DFT results

crystal & symmetry & case & functional & r2SCAN energy change on adsorption of H$_{2}$ without dissociation [eV] \\
\hline
manganotapiolite (MnO$_{6}$Ta$_{2}$) & - & (110) surface & r²SCAN & -0.23 \\
S$_{2}$Zr(100) & Fd$\bar{3}$m & - & r²SCAN & -0.18 \\
Th2S3 & Pnma & (101) surface & r²SCAN & -0.21 \\